## rhombohedral Al5Mo (R-3c, rhombohedral), O_i
r²SCAN results
ΔV_rel, 192-site supercell: 6.5 Å3
d_min(defect–Al): 1.86 Å

## low-density amorphous InGaZnO4 (5.24 g/cm³), O atom (bonded to 2 In, 1 Ga and 1 Zn; 2.84 Å from the defect) at an O vacancy holding two H (charge 0; as two H on metals; the missing O was bonded to 2 Ga and 1 Zn; nearest metals Ga at 1.9 Å, Zn at 2.1 Å, Ga at 2.2 Å, In at 3.4 Å and Ga at 3.7 Å)
r²SCAN results
remark: such values missed their lab check; a learned potential made the glass
electric quadrupole coupling constant C_Q of the O-17 nucleus: -1.87 MHz
electric field gradient asymmetry parameter: 0.14

## gaseous CH2C≡CH, name: propargyl radical
B2GP-PLYP-D3(BJ)//ωB97X-D3(BJ) results
remark: not checked against measurements; spin-contaminated
VDE of the anion: 1.49 eV

## 3C-SiC:Bi (F-43m, 1.56% of C sites, [Bi] = 7.6×10²⁰ cm⁻³), periodic array of neutral dopants, at the undoped r2SCAN lattice, no spin-orbit coupling
LAK on r2SCAN geometries results
remark: not checked against measurements; the valence band edge is ill-defined
calculated mean energy of the lowest impurity band in the gap (above the valence band edge): 0.10 eV
calculated bottom of the lowest impurity band in the gap (above the valence band edge): -0.15 eV
calculated top of the lowest impurity band in the gap (above the valence band edge): 0.61 eV
filling of the lowest impurity band in the gap: 100 %
share on Bi of the lowest impurity band in the gap: 29 %
share on Bi's neighbors of the lowest impurity band in the gap: 16 %

## HfCl4 on the hydroxylated (001) facet of monoclinic-phase ZrO2 bearing 7.5 bridging OH nm⁻², coverage 0.93 per nm², intact
r2SCAN+rVV10 results
shortest Cl_ads–Zr_surf bond distance: 2.75 Å
shortest Hf_ads–O_surf bond distance: 2.05 Å
closest H···Cl hydrogen-bonding contact, surface O-H as donor: 2.37 Å
largest change in hafnium-chlorine bond length on adsorption: 0.209 Å

## gaseous SnH2(AsH3), name: (arsine)dihydridotin
binary-encounter-Bethe (BEB) theory on Hartree-Fock orbitals with an ωB97M-V threshold results
remark: not checked against measurements
total electron-impact ionization cross section at the peak: 10.9 Å²
electron kinetic energy at the ionisation cross-section peak (E_peak): 52 eV

## TiN (Fm-3m), randomly placed H atoms on N sites, 5.8 per 100 lattice sites, or 12% of the N sites
PBEsol results
typical H–H nearest-neighbor distance: 2.99 Å
typical shortest H–N distance for each H atom: 2.93 Å
typical shortest H–Ti distance for each H atom: 2.07 Å
typical N–N nearest-neighbor distance: 2.96 Å
typical shortest N–Ti distance for each N atom: 2.06 Å
typical Ti–Ti nearest-neighbor distance: 2.90 Å

## zinc-blende GeSi (F-43m), Cr on Si's site, ordered model, neutral, 2 unpaired electrons, 1e20 defects/cm³
HSE06 (partly with r2SCAN force constants) + T-matrix and Boltzmann transport results
remark: the same calculation in r2SCAN missed its lab check; leaves out scattering by the defect's spin or reorientation; from a small supercell, whose images affect the defect strongly; the real, disordered material conducts heat much less well
κ_lat(200 K): 64.1 W/m-K
κ_lat(400 K): 37.9 W/m-K
κ_lat(600 K): 28.7 W/m-K